We ran r2SCAN meta-GGA on CaAgGaSe2S in P1 and found that its mean atomic volume is 24.4 A^3/atom.